HSE06 run on Mg2HgZn2Se5 in R3m, +1% uniaxial strain along [11-20] finished: mean atomic volume = 25.7 Å³ per atom
PBEsol run on GaAl₂N₂P in P3m1, uniaxial ε_[112̄0] = -2.25%, ε_⊥ = 0 finished: DOS within ~0.2 eV of E_F = 0.115 states/eV per atom, ρ_0λ averaged over transport directions = 40.03 10⁻¹⁶ Ω m², E_strained − E_unstrained = 4.934 meV/atom, uniaxial stress σ (positive in tension) = -5.077 GPa
AM05 run on AgInGeSe₄ in I4̄, uniaxial strain ∥ [001]: +1% finished: calculated band gap = 0.85 eV [observed: unstrained AgInGeSe4 (tetragonal): band gap 1.58 eV]
r2SCAN run on ordered ZnSe₀.₅Te₀.₅ in R3m, biaxial ε_∥ = +2%, (0001) plane finished: unit cell dimension a = 4.253 angstrom, c = 20.17 angstrom, ρ_calc = 5.318 g/cc, nearest-neighbor distance averaged over all atoms = 2.521 angstrom, d_min(Te–first shell) = 2.623 angstrom, longest Te–neighbour distance in the first coordination sphere = 2.644 angstrom
HSE06 run on Nb₂MoRu in Fm3̄m (remark: doubtful: it includes the strain energy of another functional's geometry) finished: ΔH_f = -0.38 eV per atom
GFN1-xTB (tight binding) run on Ga₃AlNP₃ in Pmm2 (remark: without LO-TO splitting) finished: top zone-centre optical mode = 419 1/cm
HSE06+D3(BJ) run on AuNO₂F₆ in P2/m, under 2 GPa pressure finished: lowest Γ-point phonon frequency excluding acoustic modes (imaginary reported as negative) = 54.40 1/cm
PBEsol run on ordered Hf₀.₅Zr₀.₅O₂ in P4̄m2, under 2.5 GPa pressure finished: lowest Γ-point phonon frequency excluding acoustic modes (imaginary reported as negative) = 111.9 1/cm, average high-frequency dielectric constant = 5.380, lattice thermal conductivity (κ_xx + κ_yy + κ_zz)/3 at 300 K = 4.990 W m⁻¹ K⁻¹, κ_L (⊥ c, 300 K) = 5.478 W m⁻¹ K⁻¹, c-axis component of the lattice thermal conductivity tensor at 300 K = 4.015 W m⁻¹ K⁻¹, average lattice thermal conductivity of the isotopically pure crystal at 300 K = 4.999 W m⁻¹ K⁻¹